DFT results

crystal  case  method  Si–Ge separation averaged over 3 neighbours of the defect's silicon atom (64-site supercell, single-k-point sampling) [Å]  total spin magnetic moment [Bohr magnetons]
Ge  bismuth at a substitutional site adjacent to silicon at a substitutional site, trigonal C_3v center with net charge +1, cell parameters taken from experiment  r2SCAN  2.389  0